PtSe2, sheet, +4.8% biaxial strain in its plane by DFT-PBEsol → energy relative to the unstrained cell 50.59 meV/atom, mean in-plane stress, positive in tension 3.992 N/m